Calculated properties

trigonal Sn₂FeSr₂BaO₉ in P3̄m1 by r2SCAN+rVV10 (remark: doubtful: it includes the strain energy of another functional's geometry) → enthalpy of mixing ΔH_mix from the P3̄m1 end members Sr₃FeSn₂O₉ and Ba₃FeSn₂O₉ 1.828 meV per atom